Compound, Case, Theory, Remark, "lg(r_net / s⁻¹) per site, competing pathways excluded, T = 150 °C", "lg(r_net / s⁻¹) per site, competing pathways excluded, T = 250 °C", "lg(r_net / s⁻¹) per site, competing pathways excluded, T = 350 °C"
amorphous SiO2 with 4.1 OH per nm², "reaction O-H* + HfCp(NMe2)3 → O-Hf(C5H5)(NMe2)2* + HNMe2 (HfCp(NMe2)3 = (cyclopentadienyl)tris(dimethylamido)hafnium) at a full inhibitor layer of pivalic acid (bound by tBuCOOH + OH* → C5H9O2* + H2O; 2.8 per nm²), 1.45 nm² cell, gas at 10 Pa", transition-state theory on rev-vdW-DF2//r²SCAN+rVV10, not checked against measurements; a spectator ligand has slipped on or left its metal; one patch of a glass that a learned potential made; the slab has a lower form; with estimated vibrations, -16.6, -14.6, -13.2